Simulation summary

LDA gives Al$_2$AsN (Pmn2$_1$, No. 31) a density of states N(E) averaged over approximately E$_F$ ± 0.2 eV of 0.082 states/eV per atom.
SCAN predicts that InPb$_2$ (I4/mmm, No. 139) (in the unit cell of Hg$_2$In) has a density of states N(E) averaged over approximately E$_F$ ± 0.2 eV of 0.469 states/eV per atom and an average band velocity magnitude at E$_F$ of 13.38 10⁵ m/s.
LDA predicts that As$_2$Ga$_2$Zn (Cmmm, No. 65) (remark: doubtful: the k-mesh, or the interpolation on it, may be too coarse) has a density of states N(E) averaged over approximately E$_F$ ± 0.2 eV of 0.383 states/eV per atom.
PBEsol predicts that Se$_5$TaV (I4mm, No. 107) (pressure: 1 GPa) has a density of states N(E) averaged over approximately E$_F$ ± 0.2 eV of 0.649 states/eV per atom.
PBEsol predicts that NbP (P$\bar{6}$m2, No. 187) has a density of states N(E) averaged over approximately E$_F$ ± 0.2 eV of 0.268 states/eV per atom.
PBE predicts that C$_2$SiW (P6$_3$mc, No. 186) (-4.5% uniaxial deformation along [0001], cell otherwise fixed) has a density of states N(E) averaged over approximately E$_F$ ± 0.2 eV of 0.466 states/eV per atom, an energy difference ΔE with respect to the unstrained lattice of 35.86 meV atom⁻¹ and a uniaxial tensile stress (negative in compression) of -22.26 GPa.
PBE gives AuPd$_3$ (I4/mmm, No. 139) a density of states N(E) averaged over approximately E$_F$ ± 0.2 eV of 1.405 states/eV per atom.
LAK predicts that PbSiGe2 (Pmm2) (+4.5% uniaxial strain along [100]) (remark: doubtful) has a density of states N(E) averaged over approximately E$_F$ ± 0.2 eV of 0.054 states/eV per atom.